First-principles data

Within r2SCAN, Ba3CeCr2O9 (barium cerium chromium oxide) (space group P-3m1) is found to have a K0 of 153 GPa.
The (010) face of Ho-Zr-Pb compound HoZr2Pb (space group Cmcm) (sites: 1) was studied in RPA, on RPBE's structures, where its E_ads(H) from the RPA equals 0.03 eV.
Within a hydrogen-like model (on r2SCAN's band mass), Sb(Mg) in anti-bixbyite trimagnesium dinitride (remark: a hydrogen-like estimate) is found to have an EC − ED (HSE06) of 0.03 eV.
Within r2SCAN, Hf3PtN (space group Cmcm) is found to have a ΔEf of -1.39 eV atom⁻¹.
Cs4Sb2O5 (space group Cm) was studied in HSE06+D3, where its calculated minimum direct band gap equals 3.80 eV, its calculated band gap in the presence of spin-orbit coupling equals 3.79 eV, its density equals 5.00 g/cm³ and its energy relative to the most stable decomposition products equals 12 meV/atom.
Tl2GeSe3 (space group P-1) was studied in r2SCAN+rVV10, where its formation energy of the most stable exchange antisite pair equals 1.49 eV.
Within r2SCAN, the (111) face of Y-Rh-Ag compound Y6RhAg5 (space group Cmmm) is found to have a surface energy σ of 1.08 J/m2.
LaSb3O9 (space group Cmcm) was studied in HSE06 with spin-orbit coupling where it matters, at 300 K, where its conduction-band DOS effective mass from HSE06 equals 0.36 m₀.
Mg2ZnO3 (magnesium zinc oxide) (space group Immm) was studied in DD-r2SCANH with spin-orbit coupling, where its calculated electronic band gap equals 6.34 eV.
Within r2SCAN+rVV10, the (10-11) surface of NaRhSe2 (space group P-3m1) is found to have a surface energy σ of 0.85 J/m2.
Within HSEsol, Rb16K7AgRh8Cl48 (space group P-3m1) is found to have a mean atomic volume of 31.7 A^3/atom.
Within r2SCAN, BaCuScTe3 (barium copper scandium telluride) (space group Cmcm) is found to have a magnetic moment per atom of 0.00 Bohr magnetons per atom.
Within r2SCAN+rVV10, K2Sn2Se5 (potassium tin selenide) (space group C2/c) is found to have a ΔEf of -0.86 eV atom⁻¹.
K on Ca's site in CaSiP2 (space group P41212) was studied in the study of a defect (r2SCAN, against HSE06's band edges), where its defect formation energy at mid-gap under the most favorable growth conditions equals 0.88 eV.
La2Cu7Ga3 (space group P2/m) was studied in r2SCAN, where its mean atomic volume equals 16.3 A^3/atom.
Within r2SCAN+rVV10, the (011) face of Rb2HgSe2 (rubidium mercury selenide) (space group Ibam) is found to have a surface energy σ of 0.27 J/m2.
perovskite bismuth indate (space group Pna21) was studied in r2SCAN+rVV10, without spin-orbit coupling, averaged at 300 K, over all directions, where its average hole effective mass equals 2.91 m₀.
The (110) face of Pd-Pt compound PdPt7 (space group Fm-3m) was studied in r2SCAN, where its workfunction equals 5.33 eV.
LiCaAs (lithium calcium arsenide) (space group Pnma) was studied in HSE06, where its calculated minimum direct band gap equals 1.84 eV and its calculated band gap in the presence of spin-orbit coupling equals 1.77 eV.
Within r2SCAN+rVV10, Rb2Ag2HfS4 (space group C222) is found to have a calculated minimum direct band gap of 2.73 eV.
Within r2SCAN, BaNi2P4 (space group Immm) is found to have a ΔEf of -0.76 eV atom⁻¹.
Within r2SCAN, hexagonal HoInO3 is found to have a density of 7.88 g/cm³ and an energy relative to the most stable decomposition products of 8 meV/atom.
ZrNiSi2 (zirconium nickel silicide) (space group Cmcm) was studied in r2SCAN, where its shear elastic modulus equals 80 GPa and its Young's modulus of elasticity equals 207 GPa.
Within the RPA on the rivals' mixture (on r2SCAN's orbitals), hafnium carbodiimide (Hf(CN2)2) (space group Pbcn) is found to have a RPA energy relative to competing phases of 131 meV/atom.
Within r2SCAN, ZrTi2N3 (zirconium titanium nitride) (space group Immm) is found to have a magnetic moment per atom of 0.00 Bohr magnetons per atom.
Within HSE06, CuAlTeS (space group I212121) is found to have a calculated minimum direct band gap of 1.77 eV and a calculated band gap in the presence of spin-orbit coupling of 1.64 eV.
Within r2SCAN+rVV10, antiperovskite Sc3InC (space group Pm-3m) is found to have a density of 4.67 g/cm³, an energy relative to the most stable decomposition products of -178 meV/atom, a cohesive energy Ec of 5.43 eV atom⁻¹ and a density of states at the Fermi energy of 0.07 per eV per atom.
Cu(i) in TiGeTe6 (space group C2/m) was studied in r2SCAN+rVV10, against HSE06's band edges, where its donor ionization energy equals 0.04 eV, its acceptor transition level relative to the valence band maximum equals 0.52 eV and its ionization energy of the deepest defect level, measured from the nearer band edge equals 0.04 eV.
Within band alignment (HSE06, as a correction to r2SCAN), the (0001) surface of La4Ti3O12 (space group R-3) (atoms: as cut, against: SiC) is found to have an electron barrier height Φe from cubic SiC calculated with HSE06 of 4.38 eV, a valence-band discontinuity ΔEv seen by holes from cubic SiC (HSE06 hybrid functional) of -1.96 eV and a lowest charge-carrier barrier from cubic-phase SiC with the HSE06 hybrid functional of -1.96 eV.
In3Se4 (indium selenide) (space group R-3m) was studied in optB86b-vdW, where its magnetic moment per atom equals 0.00 Bohr magnetons per atom.
SrLaN4 (strontium lanthanum nitride) (space group C2) was studied in r2SCAN, where its K0 equals 86 GPa.
Within r2SCAN+rVV10, CsLiZnTe2 (cesium lithium zinc telluride) (space group I-4m2) is found to have a shear elastic modulus of 16 GPa and a Young's modulus of elasticity of 40 GPa.